DFT results

Calculations on SnGe3 (001) (space group Cmcm) (6.3 Å film, hydrogen-capped) with optB88-vdW yield an electron affinity of 3.94 eV.